We ran PBEsol+U on TiVO4 in No. 26 (ε_biax = +0.75% in the (001) plane) and found that its net magnetic moment μ is 0.2 μB per atom.